DFT results

Compound & Case & Theory & a [Å] & Mean nearest-neighbour distance [Å] & Vertical distance between the top and bottom atoms [Å] & Center-to-center interlayer distance [Å] \\
\hline
CdCl₂ & 2D form, bilayer, 180° twist, Cl on top of Cd & r2SCAN+D3(BJ) & 3.831 & 2.643 & 8.786 & 5.887 \\